First-principles data

Q: What does HSE06 give for HfMoGe2 in Imm2?
A: The density of states within about 0.2 eV of the Fermi level is 0.565 states/eV per atom and the mean Fermi velocity is 3.021 10⁵ m/s.

Task: estimate the r²SCAN result for TaIrAl in P$\bar{6}$2m.
Answer: density of states within about 0.2 eV of the Fermi level 0.363 states/eV per atom

Task: estimate the r2SCAN+D4 result for antiperovskite La3InO in Pm-3m (+2.25% uniaxial strain along [110], other dimensions held).
Answer: density of states within about 0.2 eV of the Fermi level 0.600 states/eV per atom, energy relative to the unstrained cell 4.941 meV/atom and uniaxial stress, positive in tension 2.593 GPa

Q: What does rev-vdW-DF2 give for TaSiP in P4/nmm?
A: The density of states within about 0.2 eV of the Fermi level is 0.234 states/eV per atom, the shear modulus (Hill average) is 114.8 GPa, the Young's modulus (Hill average) is 283.2 GPa, the elastic constant C11 is 317.6 GPa, the elastic constant C12 is 102.5 GPa and the elastic constant C13 is 87.29 GPa.

Q: What does r2SCAN+rVV10 give for Co$_{3}$Si$_{2}$ in R$\bar{3}$m?
A: The density of states within about 0.2 eV of the Fermi level is 0.599 states/eV per atom, the spin polarisation near the Fermi level is -55.45 % and the largest spin moment on one atom is 0.600 μB.

Task: estimate the r2SCAN+D3(BJ) result for 3R-TaSe$_{2}$ in R3m.
Answer: density of states within about 0.2 eV of the Fermi level 0.763 states/eV per atom and mean Fermi velocity 2.741 10⁵ m/s

Task: estimate the r2SCAN+D3(BJ)-ATM result for Ca2RhAgN in P4/mmm.
Answer: density of states within about 0.2 eV of the Fermi level 0.401 states/eV per atom

Task: estimate the PBEsol+D3(BJ) result for HgPbSe in P3m1 (cell parameters taken from HgSnSe).
Answer: density of states within about 0.2 eV of the Fermi level 0.217 states/eV per atom and mean Fermi velocity 7.624 10⁵ m/s

Q: What does r2SCAN+D3(BJ) give for Zr$_{3}$Ti$_{3}$Ge$_{2}$As in P$\bar{6}$2m (under biaxial strain of +2% in the (0001) plane, other dimensions fixed)?
A: The density of states within about 0.2 eV of the Fermi level is 0.365 states/eV per atom, the energy relative to the unstrained cell is 14.34 meV/atom and the mean in-plane stress, positive in tension is 6.302 GPa.

Q: What does HSE06 give for Ti$_{2}$NbMoAl$_{4}$ in Pmmm?
A: The density of states within about 0.2 eV of the Fermi level is 0.316 states/eV per atom.

Q: What does r²SCAN give for Ba$_{2}$RhPd in R3m (under uniaxial strain of +1.5% in the [1$\bar{1}$00] direction)?
A: The density of states within about 0.2 eV of the Fermi level is 0.549 states/eV per atom, the mean Fermi velocity is 3.046 10⁵ m/s, the energy relative to the unstrained cell is 1.230 meV/atom and the uniaxial stress, positive in tension is 0.679 GPa.

Q: What does r²SCAN give for BaSrIr$_{2}$Ge$_{6}$ in Amm2?
A: The density of states within about 0.2 eV of the Fermi level is 0.366 states/eV per atom.

Q: What does PBEsol give for La$_{2}$Zn$_{2}$I in P$\bar{6}$m2?
A: The density of states within about 0.2 eV of the Fermi level is 0.844 states/eV per atom, the shear modulus (Hill average) is 31.29 GPa, the Young's modulus (Hill average) is 78.23 GPa, the elastic constant C11 is 98.82 GPa, the elastic constant C12 is 31.36 GPa and the elastic constant C13 is 35.83 GPa.

Q: What does r2SCAN+rVV10 give for BaCoCuP$_{2}$ in I$\bar{4}$m2?
A: The density of states within about 0.2 eV of the Fermi level is 0.737 states/eV per atom.

Q: What does LDA give for Nb3Mo2Rh in P4/mmm?
A: The density of states within about 0.2 eV of the Fermi level is 0.702 states/eV per atom.

Task: estimate the HISS result for Nb$_{2}$W$_{3}$Mo$_{4}$ in P$\bar{3}$m1 (under biaxial strain of -0.5% in the (0001) plane).
Answer: density of states within about 0.2 eV of the Fermi level 0.265 states/eV per atom, energy relative to the unstrained cell 1.150 meV/atom and mean in-plane stress, positive in tension -2.158 GPa

Q: What does mBEEF give for RuB in P6$_{3}$/mmc?
A: The density of states within about 0.2 eV of the Fermi level is 0.679 states/eV per atom and the mean Fermi velocity is 4.318 10⁵ m/s.

Task: estimate the PBEsol result for ZrPtNi$_{4}$ in F$\bar{4}$3m.
Answer: density of states within about 0.2 eV of the Fermi level 1.063 states/eV per atom, shear modulus (Hill average) 107.0 GPa, Young's modulus (Hill average) 277.3 GPa, elastic constant C11 358.5 GPa, elastic constant C12 160.6 GPa and elastic constant C44 112.7 GPa

Q: What does HSE06 give for RuIr$_{3}$ in Cmmm?
A: The density of states within about 0.2 eV of the Fermi level is 0.702 states/eV per atom and the mean Fermi velocity is 7.946 10⁵ m/s.

Task: estimate the LDA result for Ir3Au in Cmmm (on the lattice of Pt3Au).
Answer: density of states within about 0.2 eV of the Fermi level 1.540 states/eV per atom

Q: What does LAK give for IrRh in P-6m2?
A: The density of states within about 0.2 eV of the Fermi level is 1.506 states/eV per atom and the mean Fermi velocity is 4.035 10⁵ m/s.

Q: What does PBEsol give for Ag$_{4}$AuSn in C2 (under uniaxial strain of -1.2% in the [001] direction)?
A: The density of states within about 0.2 eV of the Fermi level is 0.264 states/eV per atom, the energy relative to the unstrained cell is 0.800 meV/atom and the uniaxial stress, positive in tension is -1.211 GPa.

Task: estimate the HSE06 result for MgLaPt2P2 in P-3m1 (on the lattice of MgLaNi2P2).
Answer: density of states within about 0.2 eV of the Fermi level 0.304 states/eV per atom

Q: What does vdW-DF-C09 give for SrCuSn$_{3}$ in I4mm?
A: The density of states within about 0.2 eV of the Fermi level is 0.306 states/eV per atom.